Computed values

Calculations on tetragonal SrHfN2 [P4/nmm, tetragonal] (absolute temperature 300 K) with DFT (r2SCAN) yield a frequency ω at which the normalized cumulative κ_L of 100 nm grains reaches 50% of 101 cm-1 and a frequency ω at which the normalized cumulative κ_L of 100 nm grains reaches 90% of 466 cm-1.
Calculations on tetragonal SrCaCr2O8 [I-4m2, tetragonal] (absolute temperature 300 K) with DFT (r2SCAN) yield a frequency ω at which the normalized cumulative κ_L of 100 nm grains reaches 50% of 61 cm-1 and a frequency ω at which the normalized cumulative κ_L of 100 nm grains reaches 90% of 163 cm-1.
Calculations on orthorhombic ordered K0.75Li0.25Si [Pnma, orthorhombic] (absolute temperature 300 K) with DFT (r2SCAN) yield a frequency ω at which the normalized cumulative κ_L of 100 nm grains reaches 50% of 36 cm-1 and a frequency ω at which the normalized cumulative κ_L of 100 nm grains reaches 90% of 104 cm-1.
Calculations on tetragonal NaI3O8 [P-4, tetragonal] (absolute temperature 300 K) with DFT (r2SCAN) yield a frequency ω at which the normalized cumulative κ_L of 100 nm grains reaches 50% of 32 cm-1 and a frequency ω at which the normalized cumulative κ_L of 100 nm grains reaches 90% of 177 cm-1.
Calculations on Na6MnS4 [P63mc] (at 300 K) with DFT (r2SCAN) yield a frequency ω at which the normalized cumulative κ_L of 100 nm grains reaches 50% of 46 cm-1 and a frequency ω at which the normalized cumulative κ_L of 100 nm grains reaches 90% of 153 cm-1.
With r2SCAN+rVV10, we obtain for monoclinic YAlTe2 [Pm, monoclinic] (absolute temperature 300 K) a frequency ω at which the normalized cumulative κ_L of 100 nm grains reaches 50% of 67 cm-1 and a frequency ω at which the normalized cumulative κ_L of 100 nm grains reaches 90% of 121 cm-1.
With r2SCAN+rVV10, we obtain for orthorhombic BaCaZnP2 [Cmc21, orthorhombic] (absolute temperature 300 K) a frequency ω at which the normalized cumulative κ_L of 100 nm grains reaches 50% of 57 cm-1 and a frequency ω at which the normalized cumulative κ_L of 100 nm grains reaches 90% of 181 cm-1.
Calculations on orthorhombic SrAlH5 [Pbcm, orthorhombic] (absolute temperature 300 K) with DFT (r2SCAN) yield a frequency ω at which the normalized cumulative κ_L of 100 nm grains reaches 50% of 71 cm-1 and a frequency ω at which the normalized cumulative κ_L of 100 nm grains reaches 90% of 485 cm-1.
With DFT (r2SCAN), we obtain for orthorhombic RhSbS [Pca21, orthorhombic] (absolute temperature 600 K) a frequency ω at which the normalized cumulative κ_L of 100 nm grains reaches 50% of 78 cm-1 and a frequency ω at which the normalized cumulative κ_L of 100 nm grains reaches 90% of 140 cm-1.
Calculations on NdAsO4 [I41/a] (at 300 K) with DFT (r2SCAN) yield a frequency ω at which the normalized cumulative κ_L of 100 nm grains reaches 50% of 89 cm-1 and a frequency ω at which the normalized cumulative κ_L of 100 nm grains reaches 90% of 232 cm-1.
Calculations on orthorhombic YMgInS4 [Imma, orthorhombic] (absolute temperature 600 K) with DFT (r2SCAN) yield a frequency ω at which the normalized cumulative κ_L of 100 nm grains reaches 50% of 53 cm-1 and a frequency ω at which the normalized cumulative κ_L of 100 nm grains reaches 90% of 143 cm-1.
With DFT (r2SCAN), we obtain for orthorhombic BaVO3Cl [Pnma, orthorhombic] (absolute temperature 600 K) a frequency ω at which the normalized cumulative κ_L of 100 nm grains reaches 50% of 173 cm-1 and a frequency ω at which the normalized cumulative κ_L of 100 nm grains reaches 90% of 568 cm-1.
Calculations on pyrite-type SnO2 [Pa-3] (at 600 K) with DFT (r2SCAN) yield a frequency ω at which the normalized cumulative κ_L of 100 nm grains reaches 50% of 121 cm-1 and a frequency ω at which the normalized cumulative κ_L of 100 nm grains reaches 90% of 266 cm-1.
Calculations on monoclinic CaN [C2/m, monoclinic] (absolute temperature 600 K) with DFT (r2SCAN) yield a frequency ω at which the normalized cumulative κ_L of 100 nm grains reaches 50% of 107 cm-1 and a frequency ω at which the normalized cumulative κ_L of 100 nm grains reaches 90% of 258 cm-1.
With r2SCAN+rVV10, we obtain for tetragonal Ca3SnSe4 [P4/mmm, tetragonal] (absolute temperature 300 K) a frequency ω at which the normalized cumulative κ_L of 100 nm grains reaches 50% of 93 cm-1 and a frequency ω at which the normalized cumulative κ_L of 100 nm grains reaches 90% of 141 cm-1.
Calculations on rhombohedral Y6IrO12 [R-3, rhombohedral] (absolute temperature 600 K) with DFT (r2SCAN) yield a frequency ω at which the normalized cumulative κ_L of 100 nm grains reaches 50% of 71 cm-1 and a frequency ω at which the normalized cumulative κ_L of 100 nm grains reaches 90% of 235 cm-1.